DFT-r2SCAN run on ordered Zn2AsI0.5Br0.5 (I-4), +1.6% biaxial strain parallel to (100) (remark: without LO-TO splitting) finished: highest phonon wavenumber at q = 0 (without LO–TO splitting) = 294 cm-1
MS-B86bl run on theta-Al2O3, uniaxial strain ∥ [010]: -1% finished: theoretical minimum direct band gap = 5.396 eV [measured: unstrained Al2O3 (α, R-3c): band gap = 8.7 eV (single crystal)]
HSE12 run on ordered Hg0.75Zn0.25Te (Amm2), at 1 gigapascals finished: theoretical minimum direct band gap = 0.705 eV
DFT (LDA) run on W2Al (I4/mmm) (remark: without LO-TO splitting) finished: highest phonon wavenumber at q = 0 (without LO–TO splitting) = 351 cm-1
DFT-HSE06 run on RbNaBr2 (P4/nmm) finished: volume per atom = 37.8 A^3/atom
vdW-DF-cx run on CuHg2GaSe3S (Cm) (remark: doubtful: it includes the strain energy of another functional's geometry) finished: formation energy from the elements = -0.30 eV atom⁻¹
DFT-HSE06 run on SrPtZn2Ga (Imm2) finished: elastic-constant Debye temperature TD = 208.0 K
DFT (LDA) run on AgCuSc2S4 (I-42m) finished: theoretical E_gap = 1.35 eV